MgHgZn3S5 (Imm2, no. 44) by PET-MAD-S 1.6 (machine-learned potential) (remark: without LO-TO splitting) => top zone-centre optical mode 391 cm^-1
AgNi3Cu2 (P-3m1, no. 164), keeping the CoNi3Cu2 lattice by MVS => density of states within about 0.4 eV of the Fermi energy 0.937 states/eV per atom, spin polarisation near the Fermi level -68.41 %, highest spin moment of any atom 0.515 μ_B
AgNiRhCl6 (P-31m, no. 162) by DFT-HSE06 => highest spin moment of any atom 1.639 μ_B
Pb3CdSe4 (Amm2, no. 38), keeping the Pb3CdS4 lattice by B1WC => computed Eg (direct) 1.094 eV
Zr12Cu3Ni (I4/mmm, no. 139) by DFT-r2SCAN => mean atomic volume 20.1 Å3/atom
MnCo2Al2Ga2 (Fmm2) by TASK => magnetization M 0.47 Bohr magnetons per atom
Y2W (I4/mmm, no. 139) by DFT-HSE06 => mean atomic volume 26.6 Å3/atom
tetragonal MgF2, (001) plane strained biaxially by -2% by DFT-PBEsol => strain energy 6.054 meV/atom, average in-plane stress (tensile positive) -4.003 GPa
NaBe2Zn2P3 (R3m, no. 160), ordered R3m structure with 50% unlike-atom pairs by PET-OMat-S+D3(BJ) (machine-learned potential) => total energy with respect to the R-3m configuration with 67% unlike-atom pairs -16.25 meV/atom
MgGa2GeN4 (Pmm2, no. 25) by DFT-HSE06 => computed energy band gap 2.29 eV
PdCu2Al3 (P4/mmm, no. 123), (001) biaxial strain, ε∥ = +1.6%, ε⊥ = 0 by DFT (LDA) => density of states within about 0.2 eV of the Fermi energy 0.260 states/eV per atom
Rb3OsS4 (I4/mmm) by DFT-r2SCAN => mean atomic volume 29.7 Å3/atom
Ba3Cr2O8 (R-3m, no. 166), (10-10) biaxial strain, ε∥ = +2.25%, ε⊥ = 0 by DFT (LDA) => density of states within about 0.4 eV of the Fermi energy 0.406 states/eV per atom, spin polarisation near the Fermi level 92.49 %, highest spin moment of any atom 0.841 μ_B, strain energy 9.786 meV/atom, average in-plane stress (tensile positive) 4.349 GPa
TiNb2Si3Ge3 (C2) by r2SCAN+SOC => density of states within about 0.2 eV of the Fermi energy 0.253 states/eV per atom
Hf2TiVO8 (Pmm2, no. 25), ε_[010] = +1.6%, uniaxial by PET-OMat-S (machine-learned potential) => mean atomic volume 13.0 Å3/atom
BaCaCo2O8 (C2) by DFT-HSE06 => computed energy band gap 2.40 eV
TiRuPt2Si5 (P3m1) by MS2 => density of states within about 0.2 eV of the Fermi energy 0.347 states/eV per atom
AuAg5Sn6 (P-3m1, no. 164) by TPSS => computed energy band gap 0.00 eV
BaSnHf2O6 (Pmm2) by vdW-DF-cx (remark: doubtful) => hole eff. mass (directional harmonic avg.) 2.442 m_e
C6H11NO2 (Pna21, no. 33) by TASK => computed energy band gap 6.07 eV
K2Ca2SbBi (P4mm, no. 99) by PET-OMAD-S (machine-learned potential) => C44 6.87 GPa, isotropic Poisson ratio (VRH) 0.263, longitudinal sound velocity vl (polycrystalline) 3.000 km/s, polycrystalline shear wave velocity 1.701 km/s, Debye temperature from elastic constants 166.4 K
TiMoTaSe6 (P3m1, no. 156) by rVV10 => mean atomic volume 22.1 Å3/atom
Pb2Al2O5 (Immm) by DFT-PBEsol => electron effective mass m* 0.68 m_e
Rb2LiCrI6 (P-3m1, no. 164) by MS0 => computed energy band gap 1.74 eV